[r2SCAN] Mg5ZnO6 (P-6m2), +2% biaxial strain in the (11-20) plane, other dimensions held: average nearest-neighbor distance = 2.027 Å, shortest Mg nearest-neighbour distance = 2.027 Å, longest Mg–X distance (X = first-shell neighbor) = 2.158 Å
[r2SCAN] RuPd2NiGe2 (P-4m2), +1.5% uniaxial strain along [001], other dimensions held: average nearest-neighbor distance = 2.445 Å, shortest Ru nearest-neighbour distance = 2.433 Å, longest Ru–X distance (X = first-shell neighbor) = 2.600 Å
[r2SCAN] Au3InSb2 (I4/mmm), +1.8% shear strain between [100] and [001]: average nearest-neighbor distance = 2.782 Å, shortest Au nearest-neighbour distance = 2.741 Å, longest Au–X distance (X = first-shell neighbor) = 3.014 Å
[r2SCAN] FeB (iron monoboride) (Cmcm), +4.5% shear strain between [100] and [001]: average nearest-neighbor distance = 1.938 Å, shortest Fe nearest-neighbour distance = 2.103 Å, longest Fe–X distance (X = first-shell neighbor) = 2.192 Å
[HSE06] Cs3Au2I (Immm), -3% uniaxial strain along [001], other dimensions held: average nearest-neighbor distance = 3.702 Å, shortest Cs nearest-neighbour distance = 3.672 Å, longest Cs–X distance (X = first-shell neighbor) = 3.823 Å
[HSE06] ordered Cs0.5K0.5S (Imm2), on the lattice of CsRbS2: average nearest-neighbor distance = 2.739 Å, mean bond length between the K site and its 6 nearest neighbours = 3.421 Å
[r2SCAN] KLiZnSe2 (I-4m2), on the lattice of KLiZnS2: average nearest-neighbor distance = 2.631 Å, mean bond length between the Se site and its 4 nearest neighbours = 2.455 Å
[r2SCAN] PtCoO2 (R-3m), +4.5% shear strain between [1-100] and [11-20]: average nearest-neighbor distance = 1.912 Å, shortest O nearest-neighbour distance = 1.882 Å, longest O–X distance (X = first-shell neighbor) = 1.999 Å
[r2SCAN] CdIn2GeO6 (R-3), on the lattice of CdIn2SnO6: average nearest-neighbor distance = 2.050 Å, mean bond length between the Ge site and its 6 nearest neighbours = 1.973 Å
[r2SCAN] In5Ge (Cmmm), on the lattice of In5Sn: average nearest-neighbor distance = 3.202 Å, mean bond length between the Ge site and its 12 nearest neighbours = 3.302 Å
[r2SCAN] CrIr5 (Cmmm), on the lattice of CrCu5: average nearest-neighbor distance = 2.534 Å, mean bond length between the Ir site and its 12 nearest neighbours = 2.583 Å
[r2SCAN] CaPd2Sb (R-3m), on the lattice of SrPd2Sb: average nearest-neighbor distance = 2.797 Å, mean bond length between the Ca site and its 14 nearest neighbours = 3.485 Å